Formula; Space group; Theory; Remark; Formation energy from the elements [eV/atom]
Pd6 Se5 Te1; R32; DFT (PBE); doubtful: it includes the strain energy of another functional's geometry; -0.21